Calculated properties

TiHf₃B₈O₂₀ in No. 1 by HSE06 → computed Eg 4.02 eV
HAsO₃ in No. 15 by rev-vdW-DF2 → computed Eg 2.83 eV
In₄Mg₃N₆ in No. 164 by HSE06 → computed Eg 0.11 eV
ZrO₂ in No. 11 by r²SCAN → computed Eg 4.61 eV [measured: ZrO2 (phase not stated): band gap = 5.8 eV (indirect)]
Ti₂CrO₅ in No. 63 by r²SCAN → computed Eg 0.16 eV
Al4PS3Cl3 in R-3m by HSE06 → computed Eg 3.15 eV
Li6Rh4Pt8Ge3Si3 in C2/m by r²SCAN+rVV10 → computed Eg 0.00 eV
AgPtW in No. 107 by r²SCAN → computed Eg 0.00 eV
Zn₇Cu₁₆GeSi₈Te₁₆S₁₆ in No. 3 by r²SCANh → computed Eg 1.57 eV
ScCl2 in P63/mmc by HSE06 → computed Eg 0.84 eV
La2Si2O7 in P-1 by r²SCAN → computed Eg 4.84 eV
NbTl₃S₄ in No. 217 by HSE06 → computed Eg 3.13 eV [measured: band gap = 2.58 eV]
V₂Ti₃MgSi₂O₁₆ in No. 12 by r²SCAN → computed Eg 2.49 eV
SnGe₆Si in No. 82 by HSE06 → computed Eg 0.70 eV
K2PdSe2 in Immm, start: HSE06 by GW (G0W0@HSE06) → computed Eg 2.39 eV
RbMg₆AlGe₃O₁₄HF in No. 2 by HSE06 → computed Eg 5.10 eV
VCs₂SbSeS₄ in No. 62 by an optimally tuned hybrid with spin-orbit coupling → computed Eg 3.23 eV
Ti₂BiNaO₆ in No. 26 by HSE06 → computed Eg 3.75 eV [measured: Na0.5Bi0.5TiO3 (alloy, R3c): optical gap = 3.03 eV (ceramic, direct-gap Tauc extrapolation, UV-visible Tauc plot)]
Sn₃ZnAg₇GdTe₄Se₈ in No. 1 by HSE06 → computed Eg 0.81 eV
LaSb₃S₆ in No. 11 by HSE06 → computed Eg 1.56 eV
Hf2TiO6 in C2/m by r²SCAN → computed Eg 3.40 eV
SbO₅As in No. 85 by HSE06 → computed Eg 3.54 eV
InAlCl4 in P21/c by DD-r²SCANH with spin-orbit coupling → computed Eg 6.34 eV
TiVO4 in P21/m by HSE06 → computed Eg 2.33 eV
Bi₂Nb₄Ta₉K in No. 129 by r²SCAN → computed Eg 0.00 eV
grossular (Al₂Ca₃Si₃O₁₂) by r²SCAN → computed Eg 5.87 eV
InCuBaS₃ in No. 63 by HSE06 → computed Eg 1.44 eV
Sc₄Sr₃O₉ in No. 146 by HSE06 → computed Eg 5.40 eV
ScSe₃ in No. 162 by rev-vdW-DF2 → computed Eg 0.00 eV
RaGeSi5N8 in Cm, start: r²SCAN by GW (G0W0@r²SCAN) → computed Eg 5.34 eV
BN in No. 186, start: r²SCAN by GW (G0W0@r²SCAN) → computed Eg 7.76 eV [measured: BN (phase not stated): band gap = 6.4 eV (300 K, indirect)]
Cu2WMoO8 in P1 by HSE06 → computed Eg 3.45 eV